Computed values

1. H-terminated Si(110) (one H per top Si atom) with 4.8 H per nm² additionally adsorbed, removal of one surface atom as SiH3(g), A = 1.25 nm² per surface cell: r²SCAN+rVV10 (remark: not checked against measurements; a rebuilt layer, which a real surface needn't reach; an upper bound) removal energy of the most easily removed site found, with surface species providing any ligands 2.75 eV
2. initially bare Cu(110), after adsorbing 8.4 Br per nm², removal of one surface atom as CuBr(g), 0.72 nm² cell: RPBE//r²SCAN+rVV10 (remark: not checked against measurements; an upper bound) removal energy of the most easily removed site found, with surface species providing any ligands 1.52 eV